crystal  case  theory  remark  s-projected atomic spin population (PAW sphere) [electrons]  l = 1 projected spin population in the atom's PAW augmentation sphere [electrons]
InGaZnO4 (amorphous, quench rate = 3 K/ps)  O atom (neighbours Zn at 1.91 Å (which has 4 O), Zn at 1.93 Å (4 O), In at 2.12 Å (5 O); H at 2.28 Å; 2.28 Å from the defect) at interstitial H (charge 0; as H on metal; nearest metals Zn at 1.7 Å, In at 2.4 Å, Ga at 2.5 Å, Ga at 2.6 Å and In at 3.0 Å)  HSE06 on r²SCAN geometries  a learned potential made the glass; this form is never the stable one in HSE06  0.006  0.173
a-InGaZnO (In:Ga:Zn = 1:2:1)  O atom (neighbours Ga at 1.93 Å (which has 4 O), Ga at 1.96 Å (3 O), Zn at 2.20 Å (5 O), In at 2.29 Å (6 O); 2.67 Å from the defect) at an O vacancy (charge +1; the missing O was bonded to 1 In, 1 Ga and 1 Zn; nearest metals Ga at 1.9 Å, Zn at 2.0 Å, In at 2.9 Å, Ga at 3.1 Å and Ga at 3.2 Å)  HSE06 on r²SCAN geometries  a learned potential made the glass; this form is never the stable one in HSE06  0.006  0.062